Computed values

* Sc2FeS4 (I41/amd), neutral Sc vacancy, 28-atom cell, from the pure elements: DFT-HSE06 (remark: doubtful: it includes the strain energy of another functional's geometry) E_form 7.78 eV
* monoclinic ordered Mg0.375Cd0.625S0.75Se0.25 (Cm), neutral vacant Mg site (VMg) (next to 3 S and 1 Se), vs. pure elements, 32 atoms/cell: DFT-PBEsol E_form 5.46 eV
* rhombohedral KTiS2 (R3m), neutral vacant Ti site (VTi), vs. pure elements, 28 atoms/cell: vdW-DF3-opt1 (remark: doubtful: it includes the strain energy of another functional's geometry) E_form 3.02 eV
* tetragonal Au12Ag3Cu (P4/mmm), neutral Cu-on-Ag antisite defect (CuAg) (site 1 of 2), vs. pure elements, 32 atoms/cell: DFT-PBEsol E_form 0.15 eV